DFT results

- hexagonal Ti3SiN2 (space group P6_3/mmc), Sn(Si) defect, substitution level 1/8: r2SCAN a-axis lattice constant 2.979 Å, lattice parameter c 17.90 Å, mean dopant–neighbour distance over the 12 closest atoms 2.867 Å, relative change in volume per atom 1.408 %
- K2HgCl4 (space group C2/m), (001) surface, 6.9 Å film: HSE06 calculated Eg^dir 4.539 eV
- tetragonal Hf2FeCu(110) (space group P4/mmm), 4.4 Å thin film: r2SCAN calculated bandgap 0.00 eV
- orthorhombic Ca2SnTe3(010) (space group Immm), 9.5 Å thin film: HISS (remark: doubtful: it includes the strain energy of another functional's geometry) surface formation energy 0.32 J m⁻²
- CrNi7 (space group P-6m2), Ag substituting for Ni (site 1 of 3), 1 in 21: PBEsol (remark: doubtful) net spin magnetic moment per cell 2.408 μ_B
- rhombohedral CsRb2Au3SbAs (space group R3m): rev-vdW-DF2 (remark: doubtful: it includes the strain energy of another functional's geometry) mixing enthalpy with respect to R-3m CsRb2Au3As2 and R-3m CsRb2Au3Sb2 2.910 meV per atom
- Fe2Co2Al (space group R-3m), (0001) surface, 12.3 Å film: EAM (force field) surface formation energy 2.14 J m⁻²
- monoclinic MgHgZn2Se4 (space group Cm), Ga(Hg) defect, substitution level 1/4: r2SCAN substitution energy 0.13 eV